DFT results

formula	symmetry	case	theory	remark	result
Zr₄PtAu	P4/mcc, no. 124	-	r²SCAN	-	bulk/shear modulus ratio 6.29
LiAuIn₂Te₄	I4̄2m, no. 121	-	r2SCAN+rVV10	-	Au quadrupolar coupling magnitude 33.2 MHz; highest Au NQR frequency 16.6 MHz
a-La₁₈.₁₈O₆₃.₆₄Si₁₈.₁₈	-	Cuᵢ, averaged over sites	HSE06	this method failed its lab check; a learned potential made the glass; only 1 of 6 sites gave a value	effective correlation energy U for charge state +2 2.28 eV
TlCuHgSe₂	P2/c, no. 13	-	r2SCAN+rVV10	-	asymmetry parameter of the electric field gradient at Tl 0.15
Mg₂Ir	I4/mcm, no. 140	-	r²SCAN	-	Ir quadrupolar coupling magnitude 921 MHz; highest Ir NQR frequency 460 MHz
RbAuI2	R-3m	-	r2SCAN+rVV10	-	Au quadrupolar coupling magnitude 514 MHz; highest Au NQR frequency 257 MHz
rhombohedral germanium monotelluride	-	B_{Ge}	DD-RSH-CAM	-	(0/1+) level relative to the valence band maximum 0.35 eV; (0/1+) level's depth below the conduction band minimum 0.21 eV; (1-/0) level relative to the valence band maximum 0.53 eV; (1-/0) level's depth below the conduction band minimum 0.03 eV
KSrVF₆	P3̄1c, no. 163	-	r2SCAN + spin-orbit coupling	-	magnetic anisotropy constant K -0.14 MJ/m³; magnetocrystalline anisotropy energy -0.14 meV per magnetic atom
TlHgNbBr₆	P3̄1c, no. 163	-	r2SCAN+rVV10	-	mercury electric field gradient (Vzz) 2.68 ×10²¹ V/m²; asymmetry parameter of the electric field gradient at Hg 0.00; Hg quadrupolar coupling magnitude 25.1 MHz; highest Hg NQR frequency 12.5 MHz
Ba₂CuZnO₂Se₂	P3m1, no. 156	-	r2SCAN + spin-orbit coupling	-	magnetic anisotropy constant K -0.011 MJ/m³; magnetocrystalline anisotropy energy -0.012 meV per magnetic atom
Ba₁₀(PO₄)₆S	P3̄, no. 147	-	r2SCAN shifted to the HSE06 gap	-	photon energy at which the direct absorption coefficient reaches 10 μm⁻¹ 5.87 eV
AuGe₂Se₂	C2/m, no. 12	-	r2SCAN+rVV10	-	gold electric field gradient (Vzz) -33.0 ×10²¹ V/m²; asymmetry parameter of the electric field gradient at Au 0.08; Au quadrupolar coupling magnitude 436 MHz; highest Au NQR frequency 218 MHz
Fe₂PdPt₉	P4/mmm, no. 123	-	r2SCAN + spin-orbit coupling	-	iron orbital moment m_orb for S ∥ c 0.086 μB; palladium orbital moment m_orb for S ∥ c -0.011 μB; orbital moment of Fe for a-axis magnetisation 0.074 μB; orbital moment of Pd for a-axis magnetisation -0.028 μB
MgFeP4O12	C2/c	at 300 K	r2SCAN+U	-	a-axis lattice thermal conductivity of a single 100 nm grain 1.9 W/mK; grain-interior phonon thermal conductivity parallel to b at 100 nm grain size 2.4 W/mK; intragranular κ_lat along the c axis (grain size 100 nm) 2.0 W/mK
Tm₅V₂O₁₂	C2/m, no. 12	-	r2SCAN+U shifted to the HSE06 gap	-	optical constant n at 589 nm 1.59
Ti₂MnCo	P4/mmm, no. 123	-	r2SCAN + spin-orbit coupling	-	magnetic anisotropy constant K -0.082 MJ/m³; magnetocrystalline anisotropy energy -0.027 meV per magnetic atom
V₅NiIr₄	P4/mmm, no. 123	-	r2SCAN + spin-orbit coupling	-	magnetic anisotropy constant K 0.49 MJ/m³; magnetocrystalline anisotropy energy 0.10 meV per magnetic atom; magnetocrystalline anisotropy field μ₀H_A 3.7 T; κ (magnetic hardness) 2.35; theoretical maximum energy product 22 kJ/m³; spin-only magnetisation 0.34 T
HfTi₂Pd₂	I4/mmm, no. 139	-	r²SCAN	-	hafnium electric field gradient (Vzz) -9.87 ×10²¹ V/m²; asymmetry parameter of the electric field gradient at Hf 0.00; Hf quadrupolar coupling magnitude 805 MHz; highest Hf NQR frequency 172 MHz; titanium electric field gradient (Vzz) 2.12 ×10²¹ V/m²; asymmetry parameter of the electric field gradient at Ti 0.00
Fr2AlF6	Fm-3m	-	r²SCAN	-	F spin moment magnitude (with SOC) 0.14 μB
Ga₀.₅In₀.₅As/In₀.₂₅Al₀.₇₅As₀.₃₇₅P₀.₆₂₅ heterojunction (substrate: In₀.₂₅Ga₀.₇₅As(001))	-	-	HSE06 + spin-orbit coupling	-	CBM of In0.25Al0.75As0.375P0.625 relative to Ga0.5In0.5As 0.490 eV
MgGa₄O₇	C2/c, no. 15	Gaᵢ	DD-RSH-CAM	-	(1+/3+) level relative to the valence band maximum 4.93 eV; (1+/3+) level's depth below the conduction band minimum 1.56 eV
RhPt2Au	R-3m	197Au Mössbauer spectrum	r²SCAN	-	Au quadrupole splitting 0.19 mm/s; gold electric field gradient (Vzz) 1.82 ×10²¹ V/m²; asymmetry parameter of the electric field gradient at Au 0.00
CuPt-ordered In2AsP	R3m	neutral In vacancy, site 3a at 0 0 0, In-rich	r2SCAN+rVV10	ends as As on In's site beside a vacancy of As	variation of the total magnetic moment 0.9 μB
NaHg₂F₈	C2/m, no. 12	-	r2SCAN+rVV10	-	mercury electric field gradient (Vzz) 15.1 ×10²¹ V/m²; asymmetry parameter of the electric field gradient at Hg 0.19
Rb₂AuVSe₄	Fddd, no. 70	-	r2SCAN+rVV10	-	Au quadrupolar coupling magnitude 155 MHz; highest Au NQR frequency 77.9 MHz
Cu₂SiSe₃(010) grown on PbSe(110)	-	-	r2SCAN+rVV10 with HSE06 band edges	this method missed its lab check	VBM of Cu₂SiSe₃ relative to PbSe 0.18 eV; CBM of Cu₂SiSe₃ relative to PbSe 1.44 eV
Tb2OsB6	Pbam	-	r²SCAN	-	osmium electric field gradient (Vzz) -5.53 ×10²¹ V/m²; asymmetry parameter of the electric field gradient at Os 0.98; Os quadrupolar coupling magnitude 115 MHz; highest Os NQR frequency 66.1 MHz
RbAg₂Hg₂F₇	Immm, no. 71	-	r²SCAN	-	mercury electric field gradient (Vzz) 10.6 ×10²¹ V/m²; asymmetry parameter of the electric field gradient at Hg 0.46; Hg quadrupolar coupling magnitude 99.3 MHz; highest Hg NQR frequency 51.3 MHz
serrabrancaite (MnPO₄·H₂O)	-	T/K = 300	r2SCAN+U	-	κ-weighted median phonon relaxation time 6.5 ps
Ba₂AuGa₃Sn₄	P4̄m2, no. 115	197Au Mössbauer effect	r²SCAN	-	Au quadrupole splitting -0.70 mm/s; gold electric field gradient (Vzz) -6.62 ×10²¹ V/m²; asymmetry parameter of the electric field gradient at Au 0.00
Rb3Gd(PO4)2	P-3m1	-	r2SCAN + spin-orbit coupling	-	gadolinium orbital moment m_orb for S ∥ c 0.016 μB; orbital moment of Gd for a-axis magnetisation 0.016 μB
Sc₃GaO₆	R3̄, no. 148	Gaᵢ	r2SCAN with HSE06 band edges	further charges may be stable	zero-phonon line energy E_ZPL for capture of a hole by the defect with charge +1 3.33 eV; relaxation energy E_rel (hole capture, initial charge +1) 1.14 eV; average phonon energy for hole capture in charge state +1 62 meV; Eem (radiative h⁺ capture, initial charge +1) 2.19 eV; emission FWHM at room temperature for hole capture in charge state +1 0.69 eV